DFT results

r²SCAN predicts that TiVMoPt (110) (F-43m) (thickness t = 8.7 Å) has a surface energy of 2.40 J/m2.
LDA gives Sc2O (101) (I4_1/amd) (thickness t = 11.9 Å) (remark: doubtful: it includes the strain energy of another functional's geometry) a surface energy of 1.79 J/m2.
r²SCAN gives RbCdInBr6 (P312) a volume of 36.9 Å³/atom.
HSE06+D3 gives a two-dimensional crystal of CdBr2 (P6_3mc) (2 monolayers) an electron effective mass of 0.32 m_e.
GGA-PBEsol gives a neutral vacancy on the Pd sublattice (V_Pd) (next to 10 Co and 2 Pd) in Co5Pd3 (I4/mmm) (32-atom simulation cell) a mean outward shift of the defect site's first shell of neighbours of -0.071 Å and a largest shift of a host atom of 0.092 Å.
r²SCAN+rVV10 predicts that TiTaNiAu (110) (P4mm) (thickness t = 4.5 Å) has a work function of 4.45 eV.
LDA gives Tl2ZrBr6 (C2/m) a volume of 29.3 Å³/atom.
LDA predicts that OsRuRh8 (P2/m) has a formation energy of 0.01 eV/atom.
GGA-PBEsol gives a neutral W vacancy in V3W (Fm-3m) (32-atom cell) a density of states within about 0.4 eV of the Fermi level of 1.339 states/eV per atom.
rVV10 gives a two-dimensional crystal of Ga2Te5 (C2/m) (2 monolayers) an ionization potential of 5.00 eV.
PET-OMat-S (machine-learned potential) gives Sc2Ni3Ge (P6_3/mmc) a shear modulus (Hill average) of 65.60 GPa, a Young's modulus (Hill average) of 168.8 GPa, an elastic constant C11 of 237.2 GPa, an elastic constant C12 of 71.68 GPa, an elastic constant C13 of 77.81 GPa and an elastic constant C33 of 258.2 GPa.
GGA-PBEsol predicts that La2Zn4InGa (Pmm2) has a density of states within about 0.4 eV of the Fermi level of 0.457 states/eV per atom and an energy of mixing from LaZn2In and LaZn2Ga in the Pmma structure of 11.24 meV/atom.
HSE predicts that a neutral Zn interstitial in Cd3ZnSe4 (P-43m) (32-atom cell) has a theoretical widest gap near the Fermi level of 1.115 eV and a theoretical gap between filled and empty levels of 1.115 eV.
LDA predicts that AlB2PAs2 (100) (Imm2) (thickness t = 5.3 Å) (remark: doubtful: it includes the strain energy of another functional's geometry) has a surface energy of 1.33 J/m2.
r²SCAN+rVV10 gives a two-dimensional crystal of Ni2TeSe3 (R-3m) (layer number N = 1) a cleavage energy of 0.44 J/m2.
HSE gives the (010) surface of Zr2Ti3Ge4 (P21/c) (3.4 Å film) a density of states within about 0.2 eV of the Fermi level of 0.619 states/eV per atom.